Computed values

r2SCAN+D3(BJ) gives NICl6 (P-42_1m) a mean atomic volume of 28.4 Å³/atom.